First-principles data

compound & symmetry & system & functional & result & experiment \\
\hline
Al6NbTi2Zn & Cmmm & no spin & r2SCAN meta-GGA & bulk modulus 124 GPa & - \\
Ba3Al2P4 & C2/c & - & r2SCAN meta-GGA & density 3.89 g/cm³; energy above competing phases 9 meV/atom; cohesive energy 4.16 eV/atom & Ba3Al2P4 (orthorhombic): density 4.042 g/cm³ (200 K, X-ray density) \\
Li3In & Fm-3m & - & the RPA on formation and cohesion (on PBEsol's orbitals) & cohesive energy by the RPA 1.93 eV per atom & - \\
Ir4Os4Rh & I4/mmm & - & GGA-PBE & energy of formation 0.02 eV/atom & - \\
Be4CoLi & F-43m & - & r2SCAN meta-GGA & volume 8.9 Å³/atom & - \\
Cl9K2Ta3 & C2/m & - & DD-r2SCANH with spin-orbit coupling & excess of the least direct gap over the band gap by DD-r2SCANH 0.05 eV & - \\
La2P2Pt & P63/mmc & - & r2SCAN meta-GGA & density 7.45 g/cm³; energy above competing phases 7 meV/atom; cohesive energy 5.72 eV/atom; states at Fermi level 0.23 per eV per atom & - \\
MgMn3Te4 & Pmma & - & r2SCAN+rVV10 & largest altermagnetic splitting 0.69 eV; mean altermagnetic splitting 0.125 eV; lead of the best altermagnetic order over the best other 5.7 meV per magnetic atom & - \\